Simulation summary

Task: estimate the DD-PBE0 on r2SCAN geometries result for interstitially incorporated Ga in amorphous La2Si2O7 (charge state +3, averaged over cells) (remark: not checked against measurements; a learned potential made the glass; a lower path may be missing).
Answer: migration energy barrier to a distance of 10 Å, referenced to the lowest site 3.40 eV

Task: estimate the r2SCAN+rVV10 on r2SCAN geometries result for one excess Ir atom in amorphous carbon hydrogenated to 36 at.% H (charge state 0, averaged over cells) (remark: not checked against measurements; the glass is a bond-switching model; charge or spin leaves the guest in some cells; a saddle is unconfirmed; a lower path may be missing).
Answer: migration energy barrier to a distance of 10 Å, referenced to the lowest site 3.42 eV

Q: What does r2SCAN meta-GGA give for an extra La atom in phosphosilicate glass with one P to eight Si (charge state +1, averaged over cells) (remark: not checked against measurements; the glass is a bond-switching model; a lower path may be missing)?
A: The migration energy barrier to a distance of 10 Å, referenced to the lowest site is 2.54 eV.

Task: estimate the r2SCAN meta-GGA result for a single Ni impurity in OSG (SiCOH) with a CH3/Si ratio of 1 (charge state +1, averaged over cells) (remark: not checked against measurements; the glass is a bond-switching model).
Answer: migration energy barrier to a distance of 10 Å, referenced to the lowest site 1.00 eV

Task: estimate the HSE06 on r2SCAN geometries result for interstitially incorporated Co in amorphous TeO2 (charge state 0, averaged over cells) (remark: not checked against measurements; a learned potential made the glass).
Answer: migration energy barrier to a distance of 10 Å, referenced to the lowest site 2.18 eV

Task: estimate the HSE06 on r2SCAN geometries result for interstitially incorporated Ca in amorphous LaAlO3 (charge state +2, averaged over cells) (remark: not checked against measurements; a learned potential made the glass).
Answer: migration energy barrier to a distance of 10 Å, referenced to the lowest site 2.99 eV

Q: What does r2SCAN meta-GGA give for interstitially incorporated Sn in amorphous TiO2 (charge state +4, averaged over cells) (remark: not checked against measurements; a learned potential made the glass; a lower path may be missing)?
A: The migration energy barrier to a distance of 10 Å, referenced to the lowest site is 3.03 eV.

Q: What does HSE06 on r2SCAN geometries give for interstitially incorporated Ir in amorphous WO3 (charge state +3, averaged over cells) (remark: not checked against measurements; a learned potential made the glass; a saddle is unconfirmed; the glass settles at the lowest site, which raises the barrier; may be too low, as a lower state was found; a lower path may be missing)?
A: The migration energy barrier to a distance of 10 Å, referenced to the lowest site is 3.96 eV.

Task: estimate the HSE06 on r2SCAN geometries result for an extra Y atom in hydrogenated amorphous silicon carbonitride (SiCN:H) with 21% H (charge +1, mean over cells) (remark: not checked against measurements; the glass is a bond-switching model; the guest binds to a flaw of the glass in some cells; the glass settles at the lowest site, which raises the barrier; a lower path may be missing).
Answer: migration energy barrier to a distance of 10 Å, referenced to the lowest site 3.73 eV

Task: estimate the r2SCAN+rVV10 on r2SCAN geometries result for an extra Ba atom in amorphous La2O3 (charge +2, mean over cells) (remark: not checked against measurements; a learned potential made the glass; the glass settles at the lowest site, which raises the barrier; a lower path may be missing).
Answer: migration energy barrier to a distance of 10 Å, referenced to the lowest site 4.11 eV